DFT results

Task: estimate the HSE06 ΔSCF on r2SCAN+rVV10 geometries result for a surface Ga atom (bonded to 4 O, and to S of the adsorbate; 1.7 Å below the adsorbate-free surface's top heavy atom) beside intact adsorbed EtSH on bare a-InGaZnO₄ (adsorbed at a surface density of 0.86 × 10¹⁴ per cm²) (remark: its lab check passed, but had no case like this; one small patch, and a learned potential made the glass; its calibration, in a metal, may not carry over; at best metastable, as a reacted form is lower).
Answer: core-level Ga 2p3/2 binding energy (from the vacuum level of the adsorbate-free surface, calibrated to one measured line) 1122.94 eV

Task: estimate the DFT-PBEsol result for antisite disorder in cubic ruthenium monosilicide (space group Pm3̄m) (chemical long-range order 0.91 on a scale from 0 for random to 1 for ordered).
Answer: typical distance from Ru to the nearest Ru 2.87 Å, typical distance from Ru to the nearest Si 2.47 Å and typical distance from Si to the nearest Si 2.82 Å

Task: estimate the HSE06-D3(BJ)//r2SCAN+rVV10 result for the etch step (*O)2(*S)SiF + HF(g) + HF(g) → (*O)2SiF2 + *SH + HF(g) (HF breaking the Si-S back bond, with a second HF as the proton's relay; S in place of one of the site's O neighbours) on hydroxylated (101) face of α-cristobalite (SiO₂) bearing 4.9 Q³ silanols per nm² (1.63 nm² surface cell).
Answer: calculated gap of the thin slab with its surface states (before the step) 6.44 eV, highest occupied level of the slab (before the step, relative to vacuum) -7.87 eV, lowest unoccupied level of the slab (before the step, relative to vacuum) -1.43 eV, calculated gap of the thin slab with its surface states (at the transition state) 7.43 eV, calculated gap of the thin slab with its surface states (after the step, with any gaseous product gone) 6.07 eV and highest occupied level of the slab (after the step, with any gaseous product gone, relative to vacuum) -7.41 eV

Task: estimate the DD-PBE0 on r2SCAN+rVV10 geometries result for TiO₂ in the rutile structure with Ti partially replaced by Al and Sb (2 and 2, respectively, in 8 formula units) (lowest arrangement found, stress-free, space group Cmmm) (remark: not checked against measurements).
Answer: calculated band gap 3.4 eV

Task: estimate the BEEF-vdW on rescaled rev-vdW-DF2 geometries result for substitutional Pt at a site 3.0 Å below the Ru(101̄0) surface (remark: the same calculation in rev-vdW-DF2 missed its lab check on pure metals).
Answer: substitution energy (Pt taken from solid Pt, Ru returned to solid Ru) 0.17 eV and segregation energy (from the like site 4.6 Å deep, negative if this site is favored) 0.19 eV

Task: estimate the PBEsol on HSE06 geometries result for Oᵢ–Al_Si in beta-silicon nitride (space group P6₃/m) (charge +1, spin 1, about C1 symmetry, nucleus: Si with 4 N at 1.71 to 1.77 Å, 1.77 Å from the atom with the most spin) (remark: the isotropic part lacks core polarization).
Answer: isotropic ²⁹Si hyperfine coupling a 7.14 MHz and axial ²⁹Si hyperfine coupling b (A∥ = a + 2b) -0.02 MHz

Task: estimate the DD-PBE0 on r2SCAN+rVV10 geometries result for TiO₂ in the anatase structure with Ti-site substitution of 4 Sn per 8 f.u. (single stress-free SQS cell, P2221) (remark: not checked against measurements).
Answer: calculated band gap 4.1 eV

Q: What does transition-state theory on RPBE//r2SCAN+rVV10 give for the reaction PH2* → PH* + H* (decomposition of an adsorbed fragment; the group's H moves to a surface Si atom that is two bonds from its site) at two neighbouring top atoms (Si-PH2 and bare Si) on otherwise H-covered 4H-SiC(0001) (0.98 nm² cell) (remark: r2SCAN+rVV10 missed its lab check on barriers)?
A: The log10 of the rate constant of crossing the barrier in s⁻¹ (1100 °C) is 11.7, the log10 of the rate constant of crossing the barrier in s⁻¹ (1350 °C) is 11.9 and the log10 of the rate constant of crossing the barrier in s⁻¹ (1600 °C) is 12.0.

Q: What does PBEsol ΔSCF on r2SCAN+rVV10 geometries give for a C atom (bonded to H and 2 C; one of 3 alike) of intact adsorbed pyridine on Mo(110) slab with a p(2×1) array of O adatoms in threefold-coordinated hollows (½ monolayer) (adsorbed at a surface density of 0.89 × 10¹⁴ per cm²) (remark: not checked against measurements)?
A: The core-level C 1s binding-energy shift (relative to C bonded to H and 2 C in gaseous pyridine, 1.39 and 1.39 Å from its heavy neighbours, after adding the adsorbate-free surface's work function) is -0.99 eV.

Q: What does r2SCAN+rVV10 give for pseudomorphic Ag on Rh(110) (3 monolayers) (remark: the slab's magnetism may be an artefact)?
A: The work function is 4.25 eV, the shortest distance from the first layer to substrate Rh is 2.79 Å, the Bader charge per atom of the first layer is 0.03 e, the magnitude of the top layer's Hirshfeld spin moment per atom is 0.00 μB and the top layer's d-band centre relative to the Fermi level is -4.36 eV.

Task: estimate the ωB97M-V//ωB97X-D3(BJ) result for the gas-phase dissociation NBr2 → NBr + Br (remark: not checked against measurements).
Answer: bond dissociation energy at 0 K 1.49 eV

Q: What does ωB97M-V//r2SCAN+rVV10 with a CCSD(T) cluster correction give for the etch step (*Ge)2SiF2 + HF(g) → (*Ge)SiF3 + *GeH (HF breaking the Si-Ge back bond; once the site has reacted with 1 HF) on Si₀.₅Ge₀.₅(100)-(2×1), with one H on each dimer atom (initial bond lengths at one Si site: Si–F 1.60 and 1.60 Å, Si–Ge 2.37 and 2.37 Å, cell area 1.22 nm²) (remark: r2SCAN+rVV10 missed its lab check on barriers; a lower path may exist; one random arrangement of the alloy)?
A: The activation barrier (from the adsorbed state) is 1.77 eV, the transition-state energy (relative to the separated reactants) is 1.52 eV and the reverse barrier is 2.63 eV.

Task: estimate the DFT-HSE06 result for near-interface C_Si in SiO₂/4H-SiC (polar faces) (0.8 Å into the 4H-SiC from interface 1, the Si face, (0001), of 4H-SiC against SiO2, at a site bonded to 3 C + 1 O) (remark: one site in one model; includes a wider rearrangement of the stack; its depth differs with its charge; this method missed its lab check).
Answer: effective correlation energy U (charge +1) -0.68 eV and effective correlation energy U (charge 0) 2.85 eV

Task: estimate the RPBE//rev-vdW-DF2 result for cyclo[CH(SiH)CHCHCHCH] adsorbed on Ni/Si-terminated NiSi(010) (axes b < a < c) (remark: the same calculation in rev-vdW-DF2 missed its lab check).
Answer: formation energy (against SiH4(g), CH4(g) and H2(g)) 5.60 eV

Task: estimate the r2SCAN+rVV10 result for the reaction O-H* + AlMe3 → O-AlMe2* + CH4 (first ligand exchange) on hydroxylated monoclinic HfO₂(1̄11) with 2.3 terminal and 2.3 bridging OH/nm² (1.31 nm² surface cell).
Answer: zero-point correction to the activation barrier (from the adsorbed state) -0.13 eV, zero-point correction to the transition-state energy (relative to the separated reactants) 0.02 eV, zero-point correction to the adsorption energy before reaction 0.15 eV and zero-point correction to the reaction energy (from the separated reactants to the separated products) 0.07 eV

Q: What does transition-state theory on optB88-vdW//r2SCAN+rVV10 give for the reaction Si-H* + Si(nPr)(OMe)3 → Si-OMe* + SiH(nPr)(OMe)2 (Si(nPr)(OMe)3 = trimethoxy(propyl)silane) on Si(100)-(2×1), with one H on each dimer atom (1.18 nm² cell, gas at 10 Pa) (remark: r2SCAN+rVV10 missed its lab check on sticking probabilities)?
A: The Arrhenius activation energy of the reaction from the adsorbed state (250 °C) is 1.32 eV, the log10 of the rate constant of the reaction from the adsorbed state in s⁻¹ (250 °C) is -3.1, the log10 of the reverse rate constant in s⁻¹ (250 °C) is 0.8 and the log10 of the reaction probability per collision (250 °C) is -15.2.

Q: What does DFT-r2SCAN give for wurtzite Al0.67Sc0.33N with B on 16.7% of the cation sites ((0001) film at +2% biaxial strain, one quasi-random Al24Sc16B8N48 cell) (remark: the same calculation in r2SCAN+rVV10 missed its lab check)?
A: The electromechanical coupling kt² is 22.3 %.

Q: What does ωB97M-V//ωB97X-D3(BJ) give for gaseous Ta(CH2Ph)Cl4 (name: (benzyl)tetrachlorotantalum)?
A: The C 2p share of the orbital emptied by vertical ionization is 73 %, the Ta 5d share of the orbital emptied by vertical ionization is 12 %, the Cl 3p share of the orbital emptied by vertical ionization is 11 % and the root-mean-square radius of the orbital emptied by vertical ionization is 2.3 Å.

Q: What does B3LYP-D4/C-PCM give for the transition state of the first step of aqueous silicon–nitrogen bond cleavage by HF₂⁻ in the silicon nitride model compound Si(NH₂)₂F–NHSiH₃ (1 further explicit water, etchant at 1 mol/L, associative path; at this point: Si-F forms and H transfer)?
A: The Si-N distance (bond to the leaving group) is 1.720 Å, the magnitude of the imaginary frequency is 118 cm-1, the Si-F distance (forming bond) is 2.452 Å and the angle between the forming bond and the bond to the leaving group is 81 degrees.

Q: What does PBEsol on HSE06 geometries give for the model's 65 O atoms bonded to three Al in the amorphous Al2O3 in a stack of Al₂O₃ on the In-terminated InP(001) surface (remark: atoms' shifts narrowly missed their lab check; one small model of the interface)?
A: The mean initial-state O 1s binding-energy shift (relative to the mean line inside the amorphous Al2O3) is -0.02 eV, the lowest initial-state O 1s binding-energy shift (relative to the mean line inside the amorphous Al2O3) is -0.75 eV and the highest initial-state O 1s binding-energy shift (relative to the mean line inside the amorphous Al2O3) is 0.87 eV.

Q: What does r2SCAN with HSE06 band edges give for Au_Ga in α-gallium(III) oxide (best-case growth conditions for incorporation, μ_Au = 0 eV and μ_Ga = -3.53 eV with the elemental standard states as zero) (remark: not checked against measurements)?
A: The formation energy with Fermi level at valence band top (charge +2) is -1.00 eV, the formation energy with Fermi level at valence band top (charge +1) is 0.99 eV, the formation energy with Fermi level at valence band top (charge 0) is 3.46 eV, the formation energy with Fermi level at valence band top (charge -1) is 6.88 eV, the formation energy with Fermi level at valence band top (charge -2) is 10.56 eV and the formation energy with Fermi level in mid gap is 3.31 eV.

Q: What does PBEsol ΔSCF on r2SCAN+rVV10 geometries give for a surface Ir atom (bonded to 9 Ir, and to P of the adsorbate; 1.2 Å below the adsorbate-free surface's top heavy atom) beside reacted PH3 (split into HP (on Ir and O), OH (with O from the slab, with no bond to the surface) and H (on Ir)) on (111) surface of iridium with 25% of its fcc hollows occupied by oxygen in a 2×2 superstructure (adsorbed at a surface density of 0.98 × 10¹⁴ per cm²) (remark: its lab check passed, but had no case like this; other products may be lower)?
A: The core-level Ir 4f7/2 binding energy (from the Fermi level, calibrated to one measured line) is 60.52 eV and the core-level Ir 4f7/2 binding-energy shift (relative to the substrate's own line) is -0.29 eV.

Q: What does DFT-HSE06 give for B_O in sapphire (aluminum oxide)?
A: The zero phonon line (hole capture at charge +1) is 4.27 eV, the relaxation energy (hole capture at charge +1) is 1.55 eV, the mean phonon energy (hole capture at charge +1) is 92 meV, the lower bound on the Huang Rhys factor (hole capture at charge +1) is 16.9, the classical barrier to nonradiative capture (hole capture at charge +1) is 1.19 eV and the emission peak if radiative (hole capture at charge +1) is 2.72 eV.

Q: What does LAK + Landauer transport give for the fcc Cu(111) / Y-terminated CrB-type YSi(010) junction (bottom-to-top order, commensurate at 6:2 surface unit cells, ≤1.1% strain, close-packed directions aligned) (remark: the same calculation in r2SCAN missed its lab check on sharp joins of pure metals; an idealized interface)?
A: The specific resistance is 3.47 fΩ m², the mean electron reflection probability (incident from the lower Cu) is 84.3 %, the mean electron reflection probability (incident from the upper YSi) is 37.4 % and the Landauer conductance per area is 0.1751 ×10¹⁵ S/m².

Q: What does ωB97M-V//r2SCAN+rVV10 give for the reaction Zn(HCOO)* + Cl* + HCOOH(g) → Zn(HCOO)2* + HCl(g) at a top Zn atom (originally bonded to 4 Cl) on δ-ZnCl2(100) (1.82 nm² cell) (remark: not checked against measurements)?
A: The reaction energy of the ligand's uptake is 0.24 eV.

Task: estimate the DFT-r2SCAN result for O-site vacancy in 1:2 Ga:Zn amorphous oxide (cation atomic ratio) (number of atoms: 156, sample index: 4, Fermi level: CBM, reference: ½O₂) (remark: a learned potential made the glass; not checked against measurements).
Answer: lowest formation energy plus long-range migration barrier (charge +2) 4.48 eV

Q: What does ωB97M-V with measured sublimation enthalpies and rev-vdW-DF2's formation energy of the solid give for the reaction Pt(CH3)3Cp(g) + 1/2 Si2H6(g) → PtSi(s) + CpH(g) + 3/2 C2H4(g) + 5/2 H2(g) (remark: this method missed its lab check)?
A: The reaction enthalpy at 298 K is -2.07 eV.

Task: estimate the r2SCAN + a wind-force scattering model result for the jump of one solute Ru atom into a neighboring Rh vacancy in cubic rhodium metal (space group Fm3̄m) (hop length 2.69 Å, hop vector (0, 0.5, 0.5) in units of the lattice vectors a, b, c) (remark: this method missed its lab check; not relaxed in its magnetic state; its sign is often wrong in transition metals).
Answer: electron-wind coefficient K, the wind's effective charge times the resistivity (negative if pushed along the electron flow) (current along the jump) 56 μΩ cm

Task: estimate the r2SCAN+rVV10 result for perovskite SrTiO₃ with 4 Sr replaced by Ba in a supercell of 8 formula units (one quasi-random cell, (001) film at -1% biaxial strain, space group P42mc) (remark: not checked against measurements; for one orientation of the dopants).
Answer: largest displacement of O from its ideal site 0.07 Å

Task: estimate the transition-state theory on HSE06-D3(BJ)//r2SCAN+rVV10 result for the reaction GaCl3(g) + H* → GaCl2* + HCl(g) (exchange with a surface group; the two bonds swap partners) at a surface Ge atom on Ge(001)-(2×1)-H surface (2.56 nm² surface cell) (remark: not checked against measurements; a lower path may exist).
Answer: log10 of the rate of crossing the barrier in s⁻¹ (from the gas at 1 Torr, per free site, 300 °C) 0.3, log10 of the rate of crossing the barrier in s⁻¹ (from the gas at 1 Torr, per free site, 400 °C) 0.6, log10 of the rate of crossing the barrier in s⁻¹ (from the gas at 1 Torr, per free site, 500 °C) 0.8, log10 of the rate constant of crossing the barrier in s⁻¹ (from the adsorbed state, 300 °C) 3.5, log10 of the rate constant of crossing the barrier in s⁻¹ (from the adsorbed state, 400 °C) 5.0 and log10 of the rate constant of crossing the barrier in s⁻¹ (from the adsorbed state, 500 °C) 6.1

Task: estimate the r2SCAN on HSE06 geometries result for Nᵢ in monoclinic zirconium dioxide (space group P2₁/c) (charge +2, spin 1/2, about C1 symmetry, nucleus: Zr with 7 O at 2.04 to 2.46 Å, 3.3 Å from the atom with the most spin) (remark: the isotropic part lacks core polarization; in a test radical the isotropic part was over 25% off the all-electron value).
Answer: axial ⁹¹Zr hyperfine coupling b (A∥ = a + 2b) -1.43 MHz

Task: estimate the optB88-vdW//r2SCAN+rVV10 result for the reaction [C2H3O2]* + HfI4 → I* + [C2H3O2]HfI3* at a full inhibitor layer of acetic acid (bound by AcOH → C2H3O2* + ½ H2; 6.7 per nm²) on bare Cu(111) (1.48 nm² cell) (remark: not checked against measurements; the top may be a constrained point on the way into the layer).
Answer: transition-state energy (relative to the separated reactants) -0.26 eV and activation barrier (from the adsorbed state) 0.32 eV